hybrid DFT (HSE06) gives the Y–Zr complex (YAl–ZrAl) in wurtzite AlN (P63mc, No. 186) (charge-state-specific ground-state geometry) (remark: not checked against measurements) a relaxation volume (charge +1, Fermi level at the valence band top) of 20.6 Å³, a relaxation volume (charge +1, Fermi level at the conduction band bottom) of 27.6 Å³, a slope of the formation energy with tensile biaxial strain in the (001) plane (charge +1, Fermi level at the valence band top) of -423 meV/%, a slope of the formation energy with tensile strain under uniaxial stress along [100] (charge +1, Fermi level at the valence band top, minimum over orientations) of -152 meV/% and a slope of the formation energy with tensile strain under uniaxial stress along [100] (charge +1, Fermi level at the valence band top, maximum over orientations) of -149 meV/%. rev-vdW-DF2 gives an ordered monolayer of the sulfonic acid C12H26O3S (R-SO3H → RSO3* + H*, R = dodecyl, H* on a surface anion) on adsorbate-free RuO2(110) (2.55 × 10¹⁴ molecules/cm², 1 per cell) (remark: r2SCAN+rVV10's magnetism here may be an artefact; without spin, though the layer may be magnetic) a number of gauche bonds in the tails of 0 per cell, a mean number of bonds to the surface of 2 per molecule and a mean bond length from the molecule's O to the surface's Ru of 2.14 Å. hybrid DFT (HSE06) predicts that an O vacancy near the interface of SiO2 on Si(111) (2.2 Å into the amorphous SiO2 from interface 2, at a site bonded to 2 Si, Fermi level at the VBM of Si, against O2 molecules) (remark: one site in one model; its rebonding leaves an atom further out short of a bond; not checked against measurements) has a formation energy (charge +2) of 5.85 eV. r2SCAN+rVV10 on rev-vdW-DF2 geometries predicts that an ordered monolayer of the alcohol C18H38O (R-OH → RO* + ½ H2, R = octadecyl) on adsorbate-free RuAl(110) (5.32 × 10¹⁴ molecules/cm², 2 per cell) (remark: this kind of calculation missed its lab check; r2SCAN+rVV10's magnetism here may be an artefact; such changes were mostly too negative) has a change in work function on coating of -2.25 eV. rev-vdW-DF2 predicts that atomic H adsorbed on Si-terminated NbSi2(10-12) precovered with 3.9 Cl per nm² (1.53 nm² cell) has a shortest bond from adsorbate H to surface Si of 1.52 Å. hybrid DFT (HSE06) predicts that near-interface N_O in an a-HfO2/a-InGa3Zn2O8 stack (at a depth of 5.5 Å in amorphous HfO2 from interface 1, 4-fold coordinated by Hf) (remark: one site in one model) has a net spin moment (charge state +1) of 0.00 μB, a length of the N atom's shortest bond, to O (charge state +1) of 1.491 Å and an intrinsic atomic orbital (IAO) charge of the N atom (charge state +1) of -0.56 e. optB88-vdW//rev-vdW-DF2 gives atomic H on Me-amd-precovered (2.4 nm⁻²) Ru(10-15) (1.69 nm² cell, Me-amd: N,N'-dimethylacetamidinate) (remark: the same calculation in rev-vdW-DF2 missed its lab check on clean surfaces) a formation energy (against H2(g)) of -0.53 eV. rev-vdW-DF2//r2SCAN+rVV10 predicts that the reaction O-H* + ZnEt2 → O-ZnEt* + C2H6 (first ligand exchange) on hydroxylated hexagonal La2O3(0001), with 10.0 OH per nm² (1.20 nm² cell) (remark: r2SCAN+rVV10 missed its lab check on barriers) has an activation barrier (from the adsorbed state) of 0.76 eV, a transition-state energy (relative to the separated reactants) of -0.07 eV, a reverse barrier (from the adsorbed products) of 1.63 eV and an overall barrier (largest rise from any state to a later one, desorption included) of 0.76 eV. optB86b-vdW on r2SCAN geometries gives an Os interstitial (Os_i) in cubic WN (Pm-3m, No. 221) (remark: not checked against measurements; a lower, disordered structure isn't counted; a lower resting form isn't counted; it pushes an atom of W off its site) a solution energy (against bulk Os) of 2.19 eV. r2SCAN with spin–orbit coupling + Boltzmann transport gives CaAu2 (Imma) (remark: the same calculation in r2SCAN missed its lab check) a phonon-limited resistivity at 673 K (along a) of 23.3 μΩ cm, a phonon-limited resistivity at 673 K (along b) of 43.0 μΩ cm, a phonon-limited resistivity at 673 K (along c) of 29.7 μΩ cm and a phonon-limited resistivity at 673 K (averaged over directions) of 30.0 μΩ cm. DFT (r2SCAN) gives the Mg–Ti complex (MgSi–TiSi) in 4H-SiC (P63mc, No. 186) (4H polytype, -2 charge state, Si site with 4 C neighbors at 1.88–1.89 Å) a Bader charge of Si (one atom 3.5 Å from the defect's centre) of 2.73 e, a Bader charge of C (one atom 3.5 Å from the defect's centre) of -2.75 e, a Bader charge of Si (one atom 4.0 Å from the defect's centre) of 2.75 e, a Bader charge of Si (mean over 2 atoms 4.1 Å from the defect's centre) of 2.74 e and a Bader charge of Si (one atom 4.6 Å from the defect's centre) of 2.75 e. a mean-field microkinetic model on rev-vdW-DF2 (worse than guessing on published processes) gives Cu thermal ALD on the Cu(111) surface with Cu(acac)2 as the precursor and Al(CH3)3 as the co-reactant (doses: 10 Pa for 2 s then 100 Pa for 10 s, with 5 s purges, acac: acetylacetonate) (remark: this model missed its lab check; the precursor already loosens a ligand as it lands; the model has no sink for the precursor's carbon, so any that stays limits growth; growth, off the film's composition, with solid Al2O3 favoured; the co-reactant alone keeps depositing its own metal; not yet steady) a net Cu growth per cycle (400 °C) of 3.1 atoms/nm².